## full-Heusler Co2CrAl
DFT-r2SCAN results
density ρ: 7.19 g/cm3
energy relative to the most stable decomposition products: 74 meV atom⁻¹
E_coh per atom: 4.33 eV per atom
electronic density of states at the Fermi level N(EF): 0.53 per eV per atom